{"compound": "the gas-phase dissociative electron attachment e⁻ + TaO → Ta + O⁻", "method": "CCSD(T)//ωB97X-D3(BJ)", "remark": "not checked against measurements; some of this molecule's thresholds have a large triples correction; includes a large, rough spin-orbit shift; an atom's spin-orbit lowering may be too small", "0 K thermochemical limit for the reaction [eV]": 6.59}
{"compound": "alpha-quartz SiO₂", "space_group": "P3₂21", "system": "defect pair of a P atom occupying a Si lattice site and a vacancy on the O sublattice, net spin 0 μB at charge +1 and 1 μB at charge 0, in a metastable form at charge 0", "method": "HISS", "remark": "such values missed their lab check", "emission bandwidth at 0 K for hole capture by a center of charge 0 [eV]": 0.65}
{"compound": "amorphous In-Ga oxide (In:Ga = 2:1)", "system": "In atom (bonded to 6 O and 1 H; to 7 O without the defect; 1.93 Å from the defect) at interstitial H (charge -1; as H on metal; nearest metals In at 1.9 Å, In at 1.9 Å, Ga at 2.5 Å, Ga at 2.6 Å and In at 3.2 Å)", "method": "r2SCAN meta-GGA", "remark": "such values missed their lab check, which had only other elements; a learned potential made the glass; usually not the lowest form at this charge; includes a lasting rearrangement of the glass", "quadrupole coupling constant C_Q of ¹¹⁵In [MHz]": -190, "η_Q": 0.28}
{"compound": "slab model of the tetragonal ZrO₂ (001) surface (P42/nmc, free-standing, 6 cation layers)", "system": "indexed on a 3.6 × 3.6 × 5.2 Å cell, at +1.5% biaxial strain, bare", "method": "r2SCAN+rVV10", "remark": "not checked against measurements; it may have no barrier to the lower form; only metastable", "surface stress along the 5.16 Å cell edge (tensile positive) [N/m]": -1.52, "τ_⊥ (surface stress normal to the 5.16 Å cell edge, tension positive) [N/m]": -1.51, "absolute off-diagonal component of the surface stress tensor, with one axis along the 5.16 Å cell edge [N/m]": 3.91}
{"compound": "thermal ALD of RhSi on Si-terminated MnP-type RhSi(011) (axes b < a < c) from Rh(acac)(CO)2, then Si3H8", "system": "doses: 10 Pa for 2 s then 100 Pa for 10 s, with 5 s purges, acac: acetylacetonate", "method": "a mean-field microkinetic model on rev-vdW-DF2 (worse than guessing on published processes)", "remark": "this model missed its lab check; growth from the precursor alone may be false; the precursor already loosens a ligand as it lands; the model has no sink for the precursor's carbon, so any that stays limits growth; saturation is unsure, as dense layers rebuild the surface; self-limited growth, with solid SiO2 favoured", "net Rh growth per cycle at 400 °C [atoms/nm²]": 1.2, "net Si growth per cycle at 400 °C [atoms/nm²]": 1.5}
{"compound": "bare (100) face of MgO", "system": "N atom (bonded to 2 C and Hf) of intact adsorbed Hf(NMe2)4, coverage 0.71 per nm²", "method": "r2SCAN+rVV10", "bond distance R(N–C) [angstrom]": 1.45, "bond distance R(N–Hf) [angstrom]": 2.09, "z coordinate relative to the highest non-hydrogen atom of the slab without adsorbate [angstrom]": 4.6}
{"compound": "the gas-phase dissociative electron attachment e⁻ + TiCl2(NH2)2 → TiCl2(NH2)⁻ + NH2", "method": "r2SCAN-D4//ωB97X-D3(BJ)", "remark": "not checked against measurements", "0 K thermochemical limit for the reaction [eV]": 2.44}
{"compound": "oxidation of the Si-Si bond in the SiGe cluster model SiH₂(OH)-Si(GeH₃)₃ by aqueous H₂O₂", "system": "3 further explicit waters, etchant at 1 mol/L, multistep oxidation", "method": "ωB97M-V/C-PCM//B3LYP-D4", "remark": "this method missed its lab check; the change with temperature is unreliable", "lg(k/s⁻¹) per bond from Eyring theory at 80 °C and c(etchant) = 1 mol/L": -2.6}
{"compound": "perovskite SrTiO₃ with 4 Sr replaced by Ca in a supercell of 8 formula units", "system": "one quasi-random cell, (111) film at 0% biaxial strain, space group P1, pseudocubic axes a ≤ b ≤ c, single domain at 0 K and fixed strain", "method": "DFT-LDA", "remark": "the same calculation in r2SCAN+rVV10 missed its lab check; the perovskite cell's tilts and polarity may come from its cation order; a very soft mode makes the permittivity uncertain normal to the film; the cell is polar, so this may be a frozen ferroelectric's response; omits the quantum motion that keeps real SrTiO3 non-polar", "lowest principal static k-value": 46.3, "intermediate principal value of the static permittivity tensor": 125, "largest principal zero-frequency dielectric constant": 660}
{"compound": "the gas-phase dissociative electron attachment e⁻ + GeCl2(NH2) → GeCl(NH2)⁻ + Cl", "method": "CCSD(T)//ωB97X-D3(BJ)", "remark": "not checked against measurements", "0 K thermochemical limit for the reaction [eV]": 1.35}
{"compound": "Hf₀.₅Zr₀.₅O₂ in space group Pca2₁ (No. 29)", "system": "(111) film at +3% biaxial strain, one quasi-random Hf16Zr16O64 cell, uniform polarization reversal through the tetragonal structure", "method": "DFT (PBEsol)", "remark": "not checked against measurements; the tetragonal structure is no minimum here, so the path may pass by others", "ferroelectric switching energy barrier [meV per formula unit]": 28.7, "P_s along c (ΔP/2) [μC/cm2]": 44.3}
{"compound": "amorphous In-Ga oxide (In:Ga = 1:5)", "system": "O atom (bonded to 3 In and 1 Ga; 3.05 Å from the defect) at interstitial H (charge -1; as H on metal; nearest metals Ga at 1.6 Å, In at 2.5 Å, Ga at 3.0 Å, Ga at 3.2 Å and Ga at 3.5 Å)", "method": "LAK on r2SCAN geometries", "remark": "such values missed their lab check; a learned potential made the glass; usually not the lowest form at this charge", "¹⁷O quadrupole coupling constant (C_Q) [MHz]": 2.23}
{"compound": "cyclo-C(CHCH)CCHCHCH_ads at the Rh(211) surface", "method": "optB88-vdW//rev-vdW-DF2", "remark": "the same calculation in rev-vdW-DF2 missed its lab check", "formation energy relative to CH₄(g) and H₂(g) [eV]": 6.32}
{"compound": "removal of one neutral sulfur atom from WSF₄⁺ in vacuum to leave WF₄⁺", "method": "ωB97M-V//ωB97X-D3(BJ)", "remark": "not checked against measurements", "0 K dissociation energy [eV]": 2.67}
{"compound": "ZnF₂(ads) on Ir(111)", "method": "RPBE//rev-vdW-DF2", "remark": "the same calculation in rev-vdW-DF2 missed its lab check on binding energies", "free energy of adsorption with harmonic vibrational contributions at 200 °C and 10 Pa [eV]": 0.38, "free energy of adsorption with harmonic vibrational contributions at 300 °C and 10 Pa [eV]": 0.59, "free energy of adsorption with harmonic vibrational contributions at 400 °C and 10 Pa [eV]": 0.80}
{"compound": "gaseous Ni(CH3)Cl", "method": "PW6B95-D3(BJ)//ωB97X-D3(BJ)", "remark": "the singlet is spin-contaminated, so the true gap may be twice this", "singlet energy relative to the triplet [kJ/mol]": 36.0}
{"compound": "an adlayer of dmap on Ni(111)", "system": "0.85 nm² cell, dmap: 1-dimethylamino-2-propoxide", "method": "optB88-vdW//rev-vdW-DF2", "remark": "not checked against measurements", "⟨ΔE_f⟩ per adsorbate at 1.2 nm⁻² vs. CH₄(g), H₂O(g), NH₃(g), H₂(g) [eV]": 2.91, "⟨ΔE_f⟩ per adsorbate at 2.4 nm⁻² vs. CH₄(g), H₂O(g), NH₃(g), H₂(g) [eV]": 3.29, "⟨ΔE_f⟩ per adsorbate at 3.5 nm⁻² vs. CH₄(g), H₂O(g), NH₃(g), H₂(g) [eV]": 3.63, "⟨ΔE_f⟩ per adsorbate at 4.7 nm⁻² vs. CH₄(g), H₂O(g), NH₃(g), H₂(g) [eV]": 3.93}
{"compound": "MoO(HCl)(NH)Cl* dissociation to MoO(NH)Cl* + HCl* on β-Mo₂N(001) (Mo/N termination)", "method": "harmonic transition-state theory on optB88-vdW//rev-vdW-DF2", "remark": "the same calculation in rev-vdW-DF2 missed its lab check on barriers", "log10 k_f(200 °C) in s⁻¹": 11.5, "log10 k_f(300 °C) in s⁻¹": 11.8, "log10 k_f(400 °C) in s⁻¹": 12.0, "lg(k_rev/s⁻¹) at 300 °C, site-normalised, unit coverages": 10.5}
{"compound": "NH₂-terminated AlN(0001) with NH₃ replacing NH₂ on one in four of the top Al atoms", "system": "C atom (in C4HF5; bonded to F and 2 C, and to N of the surface) of reacted hexafluorobutadiene (split into C4HF5 (with H from the slab, on N) and F (with no bond to the surface)), coverage 1.00 per nm²", "method": "r2SCAN on r2SCAN+rVV10 geometries", "remark": "the slab has an unscreened polarization field; other products may be lower", "ground-state partial charge on C from Bader analysis [e]": 0.96, "Bader charge of C with the core hole (hole charge included) [e]": -0.12, "Bader electron gain ΔN of the adsorbate in response to core ionization (overestimates the transferred charge)": 0.90}
{"compound": "anatase-type TiO₂ with Ti-site co-doping by 4 Mg and 8 Ta per 12 formula units", "system": "lowest arrangement found, stress-free, space group P-1, the ideal anatase cell's axes a ≤ b", "method": "r2SCAN+rVV10", "remark": "this method missed its lab check", "soft-mode frequency along the a axis [cm^-1]": 77, "soft-mode frequency ω_s in the b direction [cm^-1]": 132, "c-axis soft-mode frequency [cm^-1]": 345, "soft-mode share of the a-axis lattice permittivity": 0.14, "Δε_soft/ε_ion along b": 0.25, "relative contribution of the soft mode to the lattice dielectric constant along c": 0.11}
{"compound": "a free-standing (101) film of 5 cation layers cut from tetragonal (P42/nmc) HfO2", "system": "indexed on a 3.6 × 3.6 × 5.2 Å cell, with 1 × (O replaced by 2 F) on each face per 45 Å² cell", "method": "r2SCAN+rVV10", "remark": "not checked against measurements; it may have no barrier to the lower form; only metastable", "surface stress along the 7.13 Å cell edge (tensile positive) [N/m]": 2.50, "τ_⊥ (surface stress normal to the 7.13 Å cell edge, tension positive) [N/m]": 4.05, "absolute off-diagonal component of the surface stress tensor, with one axis along the 7.13 Å cell edge [N/m]": 0.89}
{"compound": "Mo₃Si(110)-Si surface carrying an atomic I adlayer", "system": "1.35 nm² cell", "method": "optB88-vdW//rev-vdW-DF2", "remark": "not checked against measurements", "average formation energy per adsorbate at a coverage of 0.7 nm⁻², relative to gas-phase I2 [eV]": -1.45, "average formation energy per adsorbate at a coverage of 1.5 nm⁻², relative to gas-phase I2 [eV]": -1.47, "average formation energy per adsorbate at a coverage of 4.4 nm⁻², relative to gas-phase I2 [eV]": -1.50, "average formation energy per adsorbate at a coverage of 5.2 nm⁻², relative to gas-phase I2 [eV]": -1.51, "average formation energy per adsorbate at a coverage of 5.9 nm⁻², relative to gas-phase I2 [eV]": -1.53, "average formation energy per adsorbate at a coverage of 6.7 nm⁻², relative to gas-phase I2 [eV]": -1.38}
{"compound": "amorphous In₂O₃", "system": "In atom (bonded to 6 O; 3.98 Å from the defect) at an O vacancy (charge +2; the missing O was bonded to 3 In; nearest metals In at 2.5 Å, In at 2.9 Å, In at 3.2 Å, In at 3.6 Å and In at 3.8 Å)", "method": "HSE06 on r2SCAN geometries", "remark": "such values missed their lab check, which had only other elements; a learned potential made the glass; includes a lasting rearrangement of the glass", "quadrupole coupling constant C_Q of ¹¹⁵In [MHz]": -333}
{"compound": "Si₄O₅N₂/Si(001) interface", "system": "Si atom (bonded to 4 O at 1.59 to 1.77 Å; 1.8 Å from the defect's centre; 4.2 Å into the amorphous Si4O5N2 from the interface) at an N vacancy (charge +1; 3.0 Å into the amorphous Si4O5N2 from the interface) in a stack", "method": "PBEsol ΔSCF on HSE06 geometries", "remark": "atoms' shifts narrowly missed their lab check; one small model of the interface; atoms move off their sites; the frozen core made Si's shifts 12% too large in test molecules", "Si 2p binding energy shift with respect to the same atom without the defect [eV]": 1.55, "initial-state part of the defect-induced Si 2p BE shift (same atom, with vs. without the defect) [eV]": 1.49, "core-hole screening contribution to the Si 2p shift with respect to the same atom in the absence of the defect [eV]": 0.06}